DFT results

aqueous cleavage of the Si-Si bond of SiH(OSiH3)(SiH3)-SiH3 (a cluster model of silicon's native oxide) by F⁻, plus 3 explicit H2O, etchant conc. 1 M, proceeding associatively / LC-ωPBE-D3(BJ)/SMD//B3LYP-D4 (remark: this method missed its lab check) / ΔG_RC relative to isolated reactants (T = 25 °C) 24.2 kJ mol⁻¹ / free energy of intermediate 1 (adduct) at 25 °C with respect to the separated reactants 34.8 kJ mol⁻¹ / Gibbs energy of the 2nd intermediate with respect to the infinitely separated reactants at 25 °C (bond ruptured, new group attached to the centre) 82.0 kJ mol⁻¹ / relative free energy ΔG of the bond-cleaved intermediate Int3 bearing a new group on the centre at 25 °C (separated reactants taken as zero) 85.7 kJ mol⁻¹ / TS4 Gibbs energy ΔG referenced to the separate reactants at 25 °C (transfer of hydrogen) 85.0 kJ mol⁻¹ / ΔG(separated reactants → product complex) at 25 °C -51.2 kJ mol⁻¹
the aqueous cleavage of the Si-Si bond of SiH-Si across the dimer of a nine-atom cage cut from Si(100) and capped with H (a cluster model of silicon) by water, 3 further explicit waters, in pure water, direct path with no adduct / PBE0-D3(BJ)/SMD//B3LYP-D4 (remark: this method missed its lab check) / ΔG_RC relative to isolated reactants (T = 25 °C) 19.8 kJ mol⁻¹ / ΔG(TS1) vs. separated reactants (Si-O forms, Si-Si breaks, H transfer, 25 °C) 92.0 kJ mol⁻¹ / Gibbs free energy of the intermediate (bond cleaved, new group on the central atom) relative to the separated reactants at 25 °C 87.3 kJ mol⁻¹ / ΔG(TS2, 2 H transfers) vs. separated reactants at 25 °C 85.8 kJ mol⁻¹ / ΔG(separated reactants → product complex) at 25 °C -15.9 kJ mol⁻¹